Simulation summary

| compound | symmetry | theory | result | expt. |
|---|---|---|---|---|
| CaV2O6 | #12 | DFT-r2SCAN | density 3.10 g/cm³; formation energy with respect to competing phases -15 meV atom⁻¹; atomisation energy per atom 5.98 eV atom⁻¹ | - |
| CuThNSe | #166 | r²SCAN+rVV10 | density 8.82 g/cm³; formation energy with respect to competing phases 39 meV atom⁻¹; atomisation energy per atom 5.93 eV atom⁻¹ | - |
| PtZn | Pm-3m | DFT-PBE | density 14.83 g/cm³; atomisation energy per atom 3.83 eV atom⁻¹; density of states at the Fermi level 0.50 per eV per atom | - |
| NaMgAlF6 | Imma | DFT-r2SCAN | density 2.56 g/cm³; formation energy with respect to competing phases 36 meV atom⁻¹; atomisation energy per atom 4.95 eV atom⁻¹ | - |
| CaAlTaO5 | #15 | DFT-r2SCAN | density 5.41 g/cm³; formation energy with respect to competing phases 6 meV atom⁻¹; atomisation energy per atom 6.80 eV atom⁻¹ | - |
| WIr | #123 | DFT-PBE | density 20.61 g/cm³; atomisation energy per atom 8.16 eV atom⁻¹; density of states at the Fermi level 0.44 per eV per atom | - |
| tetragonal YOF | P4/nmm | DFT-r2SCAN | density 5.14 g/cm³; formation energy with respect to competing phases 17 meV atom⁻¹; atomisation energy per atom 6.81 eV atom⁻¹ | YOF (phase not stated): density = 5.18 g/cm³ |
| α-ThC2 | - | r²SCAN+rVV10 | density 9.14 g/cm³; formation energy with respect to competing phases -66 meV atom⁻¹; atomisation energy per atom 7.66 eV atom⁻¹; density of states at the Fermi level 0.33 per eV per atom | density = 8.96 g/cm³ (monoclinic), cohesive energy = 7.35 eV per atom (monoclinic, atomization energy from thermochemical data at 298 K) |
| Ce3Ta2Si3 | #193 | DFT-PBE | density 8.85 g/cm³; formation energy with respect to competing phases 143 meV atom⁻¹; atomisation energy per atom 5.82 eV atom⁻¹; density of states at the Fermi level 1.85 per eV per atom | - |
| ErNiSb2 | #129 | DFT-r2SCAN | density 8.98 g/cm³; formation energy with respect to competing phases 74 meV atom⁻¹; density of states at the Fermi level 0.56 per eV per atom | - |
| monoclinic Li2SnO3 | C2/c | DFT-r2SCAN | density 5.03 g/cm³; formation energy with respect to competing phases -48 meV atom⁻¹; atomisation energy per atom 4.53 eV atom⁻¹ | density = 4.98 g/cm³ (β, single crystal, X-ray density, X-ray diffraction) |
| SrCaSiS4 | #62 | DFT-r2SCAN | density 2.54 g/cm³; atomisation energy per atom 4.70 eV atom⁻¹ | - |